First-principles data

reactant complex of the gas-phase reaction HfCp2Cl2 + Si(OH)(NH2)3 → Hf(OSi(NH2)3)CpCl2 + CpH, singlet; second reactant: a molecular model of a silanol on nitride; surface modeled: silicon nitride / PW6B95-D3(BJ)//ωB97X-D3(BJ) (remark: not checked against measurements) / relative enthalpy at 298 K (vs. separated reactants): -45.6 kJ mol⁻¹
intermediate of the gas-phase silylation WH2Cp2 + SiH4 → WH2(SiH3)Cp + CpH, singlet spin state, its reacting bonds limited to the old tungsten–carbon and the new tungsten–silicon / ωB97M-V//ωB97X-D3(BJ) (remark: not checked against measurements; strong spin-orbit coupling is left out) / relative enthalpy at 298 K (vs. separated reactants): 93.0 kJ mol⁻¹
precomplex for the vapor-phase conversion of WCl₅ and Si(OH)(CH₃)(OSiH₃)₂ into W(OSi(CH₃)(OSiH₃)₂)Cl₄ and HCl, doublet; second reactant: a molecular model of a silanol beside a methyl; surface modeled: a low-k organosilicate / PW6B95-D3(BJ)//ωB97X-D3(BJ) (remark: not checked against measurements; strong spin-orbit coupling is left out) / relative enthalpy at 298 K (vs. separated reactants): -89.0 kJ mol⁻¹
ligand-exchange intermediate for MoOCl₄(g) + Al(CH₃)₃(g) → MoO(CH₃)Cl₃(g) + Al(CH₃)₂Cl(g), in the singlet state, with the new bonds and those yet to be cleaved / PBE0-D3(BJ)//ωB97X-D3(BJ) (remark: not checked against measurements) / relative enthalpy at 298 K (vs. separated reactants): -44.1 kJ mol⁻¹